Computed values

We ran r²SCAN+rVV10 on manganese dibromide (MnBr₂) [C2/m, No. 12] and found that its Hill shear modulus is 11.76 GPa, its Young's modulus (Voigt–Reuss–Hill average) is 30.00 GPa, its maximum site-projected spin moment is 4.593 μ_B and its νH is 0.276. Experimentally, MnBr2 (CdI2 type, P-3m1) has an ordered moment of 5 μB (for Mn).
We ran DFT (PBEsol) on niggliite (SnPt) and found that its B0 is 148 GPa.
When Zn₂Sn₃Te₅ [R3̄m, No. 166] is calculated with DFT (PBEsol), the enthalpy of formation is -0.23 eV/atom.
We ran PET-MAD-S 1.6 (machine-learned potential) on W₇Ta [I4/mmm, No. 139] and found that its single-crystal elastic constant C44 is 118.1 GPa, its νH is 0.273, its polycrystalline longitudinal elastic wave velocity vl is 4.482 km s⁻¹, its vt (polycrystal) is 2.504 km s⁻¹ and its Debye temperature from elastic constants is 328.2 K.
When C₆Cl₂N₂S₄ [P2₁/c, No. 14] (+1.2% biaxial strain in the (001) plane) is calculated with r²SCAN+D4 (remark: doubtful), the harmonic mean of the directional hole effective masses is 3.434 m₀.
When ordered Hf₀.₂₅Zr₀.₇₅Si₂ [Cm, No. 8] (Imm2 order) is calculated with HSE06 hybrid DFT, the average DOS within approximately ±0.4 eV of the Fermi level is 0.224 states/eV per atom.
When SnSi₅ [C222, No. 21] is calculated with GFN1-xTB (tight binding), the Debye temperature from elastic constants is 400.1 K.
We ran PET-OMat-S (machine-learned potential) on Au₂Pd₉Mn [P4/mmm, No. 123] (remark: without LO-TO splitting) and found that its highest optical phonon frequency at Γ is 206 cm-1.
When HfBaS₄ [C2/c, No. 15] is calculated with HSE06 hybrid DFT, the avg. NN distance at the Hf site (6 neighbors) is 2.548 angstrom.
We ran revTPSS on In₃CuAu₃Pd₂ [P6̄2m, No. 189] (at 5 GPa) and found that its average DOS within approximately ±0.2 eV of the Fermi level is 0.307 states/eV per atom.
When SnRb₂Br₂I₂ [I4/mmm, No. 139] (on the lattice of Rb2GeBr2I2) is calculated with HSEsol, the CBM effective mass is 0.12 m₀.
We ran evGW@r²SCAN on Ag₂SrSiO₃Se [P1, No. 1] and found that its theoretical electronic band gap is 2.58 eV.
When Ag5Co2S4Br [Imm2] is calculated with DFT (PBEsol), the average DOS within approximately ±0.4 eV of the Fermi level is 0.535 states/eV per atom and the maximum site-projected spin moment is 1.382 μ_B.
When ordered Ba₀.₅Sr₀.₅AgTeF [P4mm, No. 99] is calculated with DFT (PBEsol), the harmonic mean of the directional hole effective masses is 0.426 m₀.
When Nb₂Na₃S₁₁ [C2/c, No. 15] is calculated with DFT (PBEsol), the enthalpy of formation is -0.78 eV/atom.
We ran PET-OMat-S (machine-learned potential) on CoCu6 [R-3] (remark: without LO-TO splitting) and found that its highest optical phonon frequency at Γ is 243 cm-1.
When InNbO4 [P21212] is calculated with HSE06 hybrid DFT, the density is 6.224 g cm⁻³ and the mean nearest-neighbor separation is 1.991 angstrom.
We ran PET-OMAD-S+D3(BJ) (machine-learned potential) on TiKRbCl₆ [I4̄, No. 82] (on the lattice of RbKZrCl6) and found that its B0 is 11 GPa.
We ran revTPSS on Si7C [Pm] (at 10 GPa) and found that its average DOS within approximately ±0.2 eV of the Fermi level is 0.110 states/eV per atom.
When VIr4Ni3 [I4/mmm] is calculated with v2-sregTM, the average DOS within approximately ±0.2 eV of the Fermi level is 1.087 states/eV per atom.
When β-tungsten (-1% uniaxial strain along [110]) is calculated with GFN1-xTB (tight binding), the strain energy Es is 0.594 meV per atom and the uniaxial normal stress (compression negative) is -1.067 GPa.
We ran G0W0+BSE on C₇H₃ClN₂O₂ [P1̄, No. 2] (at 3 GPa) and found that its Eb (lowest direct exciton) is 2.616 eV, its optical gap (lowest bright exciton) is 4.266 eV and its refractive index at 589 nm including excitonic effects is 1.853.
We ran DFT (PBEsol) on Si2CO6 [C2] and found that its static εr is 5.6.
When TaYGe [P4/nmm, No. 129] is calculated with PET-MAD-S 1.6 (machine-learned potential), the lowest ω_opt(Γ) (< 0 if imaginary) is 103.7 cm-1.